formula, space group, method, remark, computed bandgap energy [eV]
t-BaSnF4, -, r2SCAN+rVV10, -, 3.79
K3Mg2PaO6, C2/m, hybrid DFT (HSE06), -, 5.26
Tl2HgPdCl6, C2/m, hybrid DFT (HSE06), -, 2.67
FeRhSn4, I422, DFT (r2SCAN), -, 0.00
Cs2CuCdBr6, I4/mmm, r2SCAN+rVV10, -, 0.47
BaReO4F, C2/m, hybrid DFT (HSE06), -, 5.53
CeHo2TmN4, P2/m, hybrid DFT (HSE06), 4f levels left out, 0.00
Ag3SnSe4, I-42m, r2SCAN+rVV10, -, 0.00
Ba8W3Re2O24, R-3m, hybrid DFT (HSE06), -, 0.39
Cd4SF6, P4_2/nmc, hybrid DFT (HSE06), -, 3.37
ZrTe, P4/nmm, hybrid DFT (HSE06), -, 0.00
Pb2Cu3O2(NO3)2(SeO3)2, Cmc2_1, hybrid DFT (HSE06), -, 3.40
YMgSn, P-62m, DFT (r2SCAN), -, 0.00
Pb2ZrF8, Pnma, hybrid DFT (HSE06), -, 6.99
Cs3Pb2PaO6, P-3m1, hybrid DFT (HSE06), -, 3.69
KCaTiBr6, C2/c, hybrid DFT (HSE06), -, 2.67
Na3GdMn3O3(AsO4)3, P6_3/m, hybrid DFT (HSE06), -, 3.04
Ca2MgS3, Immm, hybrid DFT (HSE06), -, 3.66
TlInGeF6, P3m1, hybrid DFT (HSE06), -, 4.65
HfZrRh, P4/nmm, DFT (r2SCAN), -, 0.00
K3CeU3Se8, R-3m, hybrid DFT (HSE06), -, 0.00
Ag2Br6Cl, C2/c, hybrid DFT (HSE06), -, 0.00
Al2SnO5, Cmcm, hybrid DFT (HSE06), -, 5.10
RbKHgCl4, P21/m, hybrid DFT (HSE06), -, 4.11
BaPd2S4, P21/m, hybrid DFT (HSE06), -, 1.78
Mg3Si2, P43212, hybrid DFT (HSE06), -, 0.00
MgTe2O5, Pbcn, GW (G₀W₀@r2SCAN), -, 4.09
La2IrPtZn4, Amm2, DFT (r2SCAN), -, 0.00
CsP2IO8, C2/m, DFT (r2SCAN), -, 2.92
Zr2CuGeSi3, Cmcm, DFT (r2SCAN), -, 0.00
La2Mg3SiP6, Pnma, hybrid DFT (HSE06), -, 0.63
La4FeO8, Cmmm, hybrid DFT (HSE06), -, 3.35